DFT results

r2SCAN meta-GGA run on AlCr2 [P-3m1] finished: average Cr Bader charge = -0.21 e, average Al Bader charge = 0.42 e
r2SCAN meta-GGA run on RuK3H7 [Fmm2] finished: average K Bader charge = 0.81 e, average Ru Bader charge = 0.42 e, average H Bader charge = -0.40 e
r2SCAN+U run on MnF4 [I41/a] finished: average Mn Bader charge = 2.26 e, average F Bader charge = -0.56 e
r2SCAN meta-GGA run on Ga2Ru3Pa [P-3m1] finished: average Pa Bader charge = 1.38 e, average Ru Bader charge = -0.66 e, average Ga Bader charge = 0.30 e
r2SCAN meta-GGA run on CrW6V [Cmmm] finished: average V Bader charge = 0.85 e, average W Bader charge = -0.20 e, average Cr Bader charge = 0.35 e
r2SCAN meta-GGA run on Ruddlesden-Popper HfSr2O4 [I4/mmm] finished: average Sr Bader charge = 1.60 e, average Hf Bader charge = 2.65 e, average O Bader charge = -1.46 e
r2SCAN meta-GGA run on AgCa2Si3 [Fddd] finished: average Ca Bader charge = 1.42 e, average Ag Bader charge = -0.81 e, average Si Bader charge = -0.68 e
r2SCAN meta-GGA run on BaPt2SnSb [P21/m] finished: average Ba Bader charge = 1.32 e, average Pt Bader charge = -1.08 e, average Sn Bader charge = 0.57 e, average Sb Bader charge = 0.27 e
r2SCAN+U run on Pu2HgLiO8 [Cmmm] finished: average Li Bader charge = 0.93 e, average Hg Bader charge = 1.16 e, average Pu Bader charge = 2.75 e, average O Bader charge = -0.95 e
r2SCAN meta-GGA run on AuNi2Ti [Pmmn] finished: average Ti Bader charge = 1.51 e, average Ni Bader charge = -0.27 e, average Au Bader charge = -0.98 e
r2SCAN meta-GGA run on Mg9Y2La [R-3m] finished: average La Bader charge = 1.11 e, average Y Bader charge = 1.18 e
r2SCAN+U+rVV10 run on Sr2CuO2Br2 [I4/mmm] finished: average Sr Bader charge = 1.57 e, average Cu Bader charge = 1.06 e, average O Bader charge = -1.32 e, average Br Bader charge = -0.78 e
r2SCAN meta-GGA run on LaCa2Si6 [P6/mmm] finished: average Ca Bader charge = 1.37 e, average La Bader charge = 1.37 e, average Si Bader charge = -0.68 e
r2SCAN meta-GGA run on EuNaFr2F6 [Fm-3m] finished: average Fr Bader charge = 0.93 e, average Na Bader charge = 0.91 e, average Eu Bader charge = 2.24 e, average F Bader charge = -0.84 e
r2SCAN meta-GGA run on Cs2Tl4O7 [P-31m] finished: average Cs Bader charge = 0.84 e, average Tl Bader charge = 1.52 e, average O Bader charge = -1.11 e
r2SCAN meta-GGA run on InPt8Y3 [R3m] finished: average Y Bader charge = 1.80 e, average Pt Bader charge = -0.75 e, average In Bader charge = 0.56 e
r2SCAN meta-GGA run on TaBa3NaO6 [R-3c] finished: average Na Bader charge = 0.86 e, average Ba Bader charge = 1.55 e, average Ta Bader charge = 2.93 e, average O Bader charge = -1.41 e
r2SCAN meta-GGA run on ZnZr6N3 [P21/m] finished: average Zn Bader charge = -1.50 e, average Zr Bader charge = 1.22 e, average N Bader charge = -1.94 e
r2SCAN meta-GGA run on FeNb4Si3 [I4/mcm] finished: average Nb Bader charge = 0.81 e, average Fe Bader charge = 0.09 e, average Si Bader charge = -1.11 e
r2SCAN meta-GGA run on Li3BN2 [I41/amd] finished: average Li Bader charge = 0.88 e, average B Bader charge = 2.10 e, average N Bader charge = -2.37 e
r2SCAN+rVV10 run on C36H30Br2MnO2P2 [P1] finished: average Mn Bader charge = 1.41 e, average H Bader charge = 0.07 e, average C Bader charge = -0.15 e, average P Bader charge = 3.21 e, average O Bader charge = -1.54 e, average Br Bader charge = -0.71 e
r2SCAN+U run on Ni3CuO4 [Cmmm] finished: average Cu Bader charge = 1.18 e, average Ni Bader charge = 1.30 e, average O Bader charge = -1.27 e
r2SCAN meta-GGA run on TiPt9Al2 [P4/mmm] finished: average Ti Bader charge = 1.70 e, average Pt Bader charge = -0.66 e, average Al Bader charge = 2.14 e
r2SCAN meta-GGA run on Pd7Pt2 [P-31m] finished: average Pd Bader charge = 0.04 e, average Pt Bader charge = -0.15 e
r2SCAN meta-GGA run on AlSiO3(OH) [P21/c] finished: average Al Bader charge = 2.60 e, average H Bader charge = 0.64 e, average Si Bader charge = 3.33 e, average O Bader charge = -1.64 e
r2SCAN meta-GGA run on Ag2BeSiS4 [I-4] finished: average Ag Bader charge = 0.46 e, average Be Bader charge = 1.68 e, average Si Bader charge = 2.68 e, average S Bader charge = -1.32 e
r2SCAN meta-GGA run on SnIn4Ca [Cmcm] finished: average Ca Bader charge = 1.33 e, average In Bader charge = -0.23 e, average Sn Bader charge = -0.40 e
r2SCAN meta-GGA run on AlZr4C3 [P6_3/mmc] finished: average Zr Bader charge = 1.80 e, average Al Bader charge = -0.95 e, average C Bader charge = -2.08 e
r2SCAN+rVV10 run on RbLiTl2Te2 [Pmc21] finished: average Rb Bader charge = 0.76 e, average Li Bader charge = 0.87 e, average Tl Bader charge = 0.36 e, average Te Bader charge = -1.17 e
r2SCAN meta-GGA run on Ir2MgGe [P4/mmm] finished: average Mg Bader charge = 1.64 e, average Ir Bader charge = -1.08 e, average Ge Bader charge = 0.51 e
r2SCAN meta-GGA run on Sc2La2Ge2O [I4/mmm] finished: average La Bader charge = 1.28 e, average Sc Bader charge = 1.57 e, average Ge Bader charge = -2.10 e, average O Bader charge = -1.49 e
r2SCAN meta-GGA run on HfTi2Ir [Immm] finished: average Hf Bader charge = 0.90 e, average Ti Bader charge = 0.81 e, average Ir Bader charge = -2.52 e